| Formula | System | Theory | Remark | Result |
|---|---|---|---|---|
| C on O's site near the interface of amorphous SiO2 on amorphous InGaZnO4 (model 2) | 3.4 Å into the amorphous InGaZnO4 from interface 2 | DFT-HSE06 | one site in one model; shallow levels aren't counted; includes a wider rearrangement of the stack; its depth differs with its charge | most stable defect charge state with the Fermi energy at the amorphous InGaZnO4 valence-band edge 6 e; most stable charge state when E_F lies at the CBM of a-InGaZnO4 4 e |
| C on O's site with added H near the interface of amorphous HfO2 on amorphous InGaZnO4 | 3.7 Å into the amorphous InGaZnO4 from interface 2 | TASK | one site in one model; shallow levels aren't counted; the passivant doesn't stay bonded at the defect; includes a wider rearrangement of the stack; its depth differs with its charge | most stable defect charge state with the Fermi energy at the amorphous InGaZnO4 valence-band edge 7 e; most stable charge state when E_F lies at the CBM of a-InGaZnO4 3 e |
| oxygen vacancy with incorporated nitrogen near the interface between amorphous Al2O3 and the amorphous InGaZnO4 beneath it | 2.0 Å into the a-Al2O3 from interface 1 | TASK | one site in one model; shallow levels aren't counted; the defect moves or rebonds away from this site; includes a wider rearrangement of the stack; a more oxidized form may be more stable | most stable defect charge state with the Fermi energy at the amorphous InGaZnO4 valence-band edge 5 e |